DFT results

Formula & System & Method & Remark & Result \\
\hline
Cu₂O(100) surface bearing 5.6 bridging OH groups per nm², representing the native oxide of copper & reaction [C4H9S]* + MoCl5 → Cl* + [C4H9S]MoCl4 at a full inhibitor layer of butanethiol (bound by BuSH + OH* → C4H9S* + H2O; 5.6 per nm²), less one molecule per cell,, 1.43 nm² cell & HSE06-D3(BJ)//r2SCAN+rVV10 & not checked against measurements; from a constrained structure, not a true saddle; the products lie above the transition state & E_TS relative to the separated reactants -0.27 eV \\
heavily tungsten-doped SnO₂ (P42/mnm) with 3.12% tin-site substitution (8.6×10²⁰ cm⁻³) & periodic array of neutral dopants, at the undoped r2SCAN lattice, no spin-orbit coupling & r2SCAN & not checked against measurements & W character of the CBM 3.3 %; conduction band edge spin splitting (minority minus majority) -0.020 eV \\